Computed values

According to r²SCAN, In2Pt (I4/mcm) (on the lattice of In2Cu) has an electronic density of states near the Fermi level (within about 0.4 eV) of 0.348 states/eV per atom.

According to r²SCAN, La3Au3Al4Ga2 (Cm) has an electronic density of states near the Fermi level (within about 0.4 eV) of 0.477 states/eV per atom.

According to r²SCAN, GeSi$_{12}$C (R3m) has an electronic density of states near the Fermi level (within about 0.4 eV) of 0.042 states/eV per atom.

According to optB86b-vdW, La$_{3}$Ni$_{2}$S$_{6}$ (I4/mmm) (biaxial ε$_{∥}$ = -2.4%, (001) plane) has an electronic density of states near the Fermi level (within about 0.4 eV) of 0.573 states/eV per atom.

According to PBEsol+SOC, CmPd$_{3}$ (Pm-3m) (+3% axial strain in the [110] direction) has an electronic density of states near the Fermi level (within about 0.4 eV) of 0.725 states/eV per atom, a maximum local spin moment of 6.414 Bohr magnetons and a maximum absolute local orbital moment of 0.058 Bohr magnetons.

According to HISS, lutetium dodecaboride (Fm-3m) (at the lattice parameters of NpB$_{12}$) has an electronic density of states near the Fermi level (within about 0.4 eV) of 0.062 states/eV per atom.

According to GGA-PBEsol, SrPt4Bi6 (C2/c) has an electronic density of states near the Fermi level (within about 0.4 eV) of 0.306 states/eV per atom.

According to GGA-PBEsol, Mo$_{2}$CrRuN$_{4}$ (P3m1) (ordering with P3m1 symmetry, 9% of pairs unlike) has an electronic density of states near the Fermi level (within about 0.4 eV) of 0.627 states/eV per atom and an E − E(P-3m1 order, 18% unlike pairs) of 62.24 meV per atom.

At the LDA level, Nb4TeS7 (P3m1) (+3.38% shear strain between [11-20] and [0001]) shows an electronic density of states near the Fermi level (within about 0.4 eV) of 0.549 states/eV per atom.

At the GGA-PBEsol level, Ti$_{4}$Mn$_{2}$Rh$_{4}$Au$_{2}$Al$_{3}$Ga (Fmm2) (-3% axial strain in the [010] direction) shows an electronic density of states near the Fermi level (within about 0.4 eV) of 0.477 states/eV per atom and a uniaxial stress σ (positive in tension) of -4.561 GPa.

According to GGA-PBEsol, Sr$_{3}$Ta$_{2}$TiO$_{9}$ (P-3m1) (under uniaxial strain of -2.4% in the [11-20] direction, other dimensions fixed) has an electronic density of states near the Fermi level (within about 0.4 eV) of 0.211 states/eV per atom, a strain energy E$_{s}$ of 7.874 meV per atom and a uniaxial stress σ (positive in tension) of -8.021 GPa.

At the GGA-PBEsol level, Ta$_{4}$Rh$_{4}$As$_{3}$P (Pm) shows an electronic density of states near the Fermi level (within about 0.4 eV) of 0.600 states/eV per atom.